GGA-PBE run on Ge2SnSi3N8 (Cm) finished: hole conductivity effective mass (directional harmonic mean) = 0.766 m_0, energy relative to the composition-weighted average of GeSi2N4 and GeSn2N4 in their R3m forms = 103.8 meV/atom